Calculated properties

GFN1-xTB (tight binding) predicts that As2Ga3P (P3m1, trigonal) (on the lattice of In3PAs2) has a bulk modulus of 27 GPa.
rigid-ion Morse (force field) gives BaO9Sr2Ti3 (Cmmm, orthorhombic) a bulk modulus of 167 GPa.
DFT (PBEsol) predicts that Ag2BaMgO8P2 (P-3m1, trigonal) has a bulk modulus of 100 GPa.
EAM (force field) gives Fe3Ni8Pt (Pmmm, orthorhombic) a bulk modulus of 169 GPa.
DFT (PBEsol) predicts that GeSi (R-3m, rhombohedral) has a bulk modulus of 81 GPa.
SevenNet-0 (machine-learned potential) predicts that InSc4N5 (R3m) has a bulk modulus of 141 GPa.
DFT (PBE) gives HLuO2 (Pmn21, orthorhombic) a bulk modulus of 107 GPa.
DFT (PBEsol) predicts that Ni3Ti (Pm-3m, cubic) (on the lattice of TiPt3) has a bulk modulus of 42 GPa.
GFN1-xTB (tight binding) predicts that As3Ga2In (I-4m2, tetragonal) has a bulk modulus of 61 GPa.
When PbTiO3 (tetragonal perovskite, P4mm) is measured, the bulk modulus is 88 GPa (single crystal, Brillouin light scattering). PET-OMat-S (machine-learned potential) gives cubic PbTiO3 (Pm-3m) a bulk modulus of 170 GPa.
PBE+D3(BJ) gives AgCd (Pm-3m) a bulk modulus of 92 GPa.
Stillinger-Weber (force field) predicts that CdSe4Zn3 (P3m1, trigonal) (on the lattice of CdZn3S4) has a bulk modulus of 128 GPa.